## Si dangling bond (backed by two N and one O) with added H near the interface of Si4O5N2 on Si(001), depth in a-Si4O5N2 = 4.1 Å, relative to interface 1
hybrid DFT (HSE06) results
remark: one site in one model; a lower structure may be missing; not checked against measurements
passivation reaction energy referenced to molecular H2 (EF at Si mid-gap, negative = exothermic): -0.70 eV

## SiMe4 adsorbed on bare α-quartz SiO2(0001), closed by siloxane bridges, adsorbed without dissociation, 0.70/nm²
r2SCAN+rVV10 results
remark: not checked against measurements
adsorption energy (negative if bound): -0.29 eV

## non-crystalline Si3N4 functionalized with NH2 at 4.3 groups/nm² and NH at 4.3 groups/nm², Cl atom (bonded to Si) of intact adsorbed SiH2Cl2, coverage = 0.86/nm2
r2SCAN ΔSCF on r2SCAN+rVV10 geometries results
remark: not checked against measurements; one small patch, and a learned potential made the glass; the surface is metastable, as it has a lower form
ΔBE(Cl 2p3/2) vs. Cl bonded to Si in SiH2Cl2(g): -2.70 eV
Cl 2p3/2 XPS shift due to initial-state effects, relative to Si-bound Cl in SiH2Cl2 vapor: -1.46 eV
Cl 2p3/2 core-level shift minus its initial-state part, relative to Cl bonded to Si in gas-phase SiH2Cl2: -1.24 eV

## S at the asymmetric 82° grain boundary (-1 3 -2)/(-1 0 1) in C54 TiSi2, lowest arrangement found, 4.97 solute atoms per nm², with a the shortest axis and c the longest
LAK + Landauer transport results
remark: the same calculation in r2SCAN missed its lab check on pure metals' clean boundaries; the solute changed the boundary's structure; a lower structure may exist
excess specific resistance relative to the clean boundary: 0.55 fΩ m²
specific resistance: 2.53 fΩ m²
mean reflection coefficient for electrons arriving from the (-1 3 -2) grain: 61.4 %
mean reflection coefficient for electrons arriving from the (-1 0 1) grain: 62.3 %
Landauer–Büttiker conductance per unit area: 0.2446 ×10¹⁵ S/m²

## gaseous InCl2(OH2)⁺, singlet, cation of: aquadichloroindium
ωB97X-D3(BJ) results
Hirshfeld partial charge on indium: 0.87 e
Hirshfeld partial charge on each chlorine atom: -0.09 e
Hirshfeld charge on the aqua ligand: 0.30 e

## monoclinic HfO2 (P21/c), Ti on Hf's site, neutral, 1e20 defects/cm³
HSE06 (partly with r2SCAN force constants) + T-matrix and Boltzmann transport results
remark: the same calculation in r2SCAN missed its lab check; the host's anharmonic force constants fit less well than usual
average phonon-defect scattering rate at 1.5 THz: 1.3 ns⁻¹
average phonon-defect scattering rate at 2 THz: 3.9 ns⁻¹
average phonon-defect scattering rate at 3 THz: 16 ns⁻¹
average phonon-defect scattering rate at 4 THz: 32 ns⁻¹
average phonon-defect scattering rate at 6 THz: 51 ns⁻¹
average phonon-defect scattering rate at 8 THz: 86 ns⁻¹

## amorphous In-Zn mixed oxide with a molar In-to-Zn ratio of 1:2, In atom (bonded to 5 O and 1 H; to 6 O without the defect; 1.97 Å from the defect) at an O vacancy holding one H (charge -1; as H on metal; the missing O was bonded to 2 In and 2 Zn; nearest metals Zn at 1.9 Å, Zn at 2.0 Å, In at 2.2 Å, In at 2.4 Å and Zn at 3.3 Å)
HSE06 on r2SCAN geometries results
remark: such values missed their lab check, which had only other elements; a learned potential made the glass; it may ionize in a larger cell; metals trap two of the electrons, and in HSE06 such forms are almost never as stable as charge +1
indium-115 quadrupolar coupling C_Q: -41 MHz

## reaction MoCp(CO)(NO)* → MoCp(NO)* + CO* on Mo(111)
harmonic transition-state theory on rev-vdW-DF2 results
remark: this method missed its lab check on barriers; a reactant or product has no intact minimum; further bonds break past the saddle
200 °C forward rate constant, log10(k/s⁻¹): 12.2
300 °C forward rate constant, log10(k/s⁻¹): 12.2
400 °C forward rate constant, log10(k/s⁻¹): 12.3

## reaction SiH3I* → SiH3* + I* on Si-terminated ZrSi2(021) (axes c < a < b)
r2SCAN+rVV10//rev-vdW-DF2 results
remark: the same calculation in rev-vdW-DF2 missed its lab check
barrier height from the adsorbed reactant to the transition state: 0.03 eV
saddle-point energy with respect to the gaseous reactant: -0.54 eV

## Ga-As bond-breaking step in wet etching of GaAs (modeled by the GaCl2(H2O)-AsH2 cluster) by liquid water, hydrolysis in pure water, 3 additional explicit water molecules
ωB97M-V/SMD//B3LYP-D4 results
remark: this method missed its lab check; the metal has fewer neighbors than in many solids, so may react far more easily than its film; the metal may hold too few waters; ωB97M-V's barriers on metals are below measured ones
ΔG‡ at 25 °C (maximum rise in G from the reactants or any prior minimum): 68.1 kJ/mol
decadic logarithm of the Eyring–Polanyi rate per bond in s⁻¹ at 25 °C in neat water: 0.9

## α-Al2O3, C-on-Al substitution, q = +2, S = 1/2, approximately C1 symmetry
hybrid DFT (HSE06) results
summed spin population Σρ(Al): -0.02 electrons
summed spin population Σρ(C): 0.00 electrons
summed spin population Σρ(O): 1.02 electrons

## clean Al(110) surface after uptake of 8.9 N atoms/nm², reaction N(g) → N(surface), surface unit cell of 0.90 nm²
rev-vdW-DF2//r2SCAN+rVV10 results
remark: r2SCAN+rVV10 missed its lab check; a rebuilt layer, which a real surface needn't reach
cumulative average reaction energy up to this coverage, starting from zero: -7.09 eV

## hexagonal Os (P63/mmc), H hopping between interstitial positions, without tunneling correction, fastest diffusion direction [001]
RPBE + harmonic transition-state theory on rescaled r2SCAN geometries and vibrations results
remark: the same calculation in r2SCAN missed its lab check on activation energies
log10 of the diffusion coefficient in m²/s at 100 °C: -13.0
log10 of the diffusion coefficient in m²/s at 400 °C: -10.0
log10 of the diffusion coefficient in m²/s at 800 °C: -8.6
diffusion activation energy Q (from the slope of the Arrhenius plot at 400 °C): 0.49 eV
log10 of the diffusion pre-exponential factor D0 (m²/s) at 400 °C: -6.3

## clean Ge(111)-(2×2) with adatoms, neutral Si atom on Ge's site, surface cell area 1.66 nm²
RPBE//r2SCAN+rVV10 results
remark: r2SCAN+rVV10 missed its lab check
segregation energy from the sixth atomic layer to an adatom's place (negative if favourable): 0.45 eV
segregation energy from the sixth atomic layer to the top atomic layer (a site that bears an adatom) (negative if favourable): 0.17 eV
segregation energy from the sixth atomic layer to the top atomic layer (a threefold site) (negative if favourable): 0.38 eV
segregation energy, 6th atomic layer → 2nd atomic layer (negative = favourable): -0.01 eV
E_seg (layer 6 → layer 3), negative if favorable: -0.01 eV

## B2 ScAl (Pm-3m), (001) top surface, current in that plane and perpendicular to [100], single crystal with fully diffuse surfaces
r2SCAN + a Boltzmann size-effect model results
remark: not checked against measurements; its bulk resistivity comes from a calculation that missed its lab check
film resistivity ρ at t = 5 nm, T = 295 K: 30.7 uOhm cm
film resistivity ρ at t = 10 nm, T = 295 K: 23.0 uOhm cm
film resistivity ρ at t = 20 nm, T = 295 K: 18.7 uOhm cm

## bare Ru(0001), reaction [I]* + Hf(NMe2)4 → NMe2* + [I]Hf(NMe2)3* (Hf(NMe2)4 = tetrakis(dimethylamido)hafnium) at a full inhibitor layer of iodoethane (bound by EtI → C2H4* + I* + ½ H2; 2.5 per nm²), less one molecule per cell,, 1.57 nm² cell, gas at 10 Pa
transition-state theory on optB88-vdW//r2SCAN+rVV10 results
remark: not checked against measurements; the product can fall back, so it assumes a further step that takes 1 s; with estimated vibrations
log₁₀ of the net reaction rate per surface site (s⁻¹) at 150 °C, side reactions ignored: -12.6
log₁₀ of the net reaction rate per surface site (s⁻¹) at 250 °C, side reactions ignored: -14.0
log₁₀ of the net reaction rate per surface site (s⁻¹) at 350 °C, side reactions ignored: -15.0